Calculated properties

Calculations on the (11-20) surface of TiPo (P63/mmc) (5.6 Å film) with DFT (PBEsol) yield a vacuum work function of 3.95 eV. With SOGGA, we obtain for a (110)-oriented AgAlAu2 surface (P4/mmm) (6.6 Å film) a vacuum work function of 4.59 eV. With DFT (PBEsol), we obtain for a (110)-oriented Al5CuRu4 surface (P4/mmm) (8.5 Å film) a vacuum work function of 4.80 eV. Calculations on a (110)-oriented Fe5NiPd3Pt surface (P4mm) (7.5 Å film) with DFT (PBEsol) yield a vacuum work function of 4.77 eV.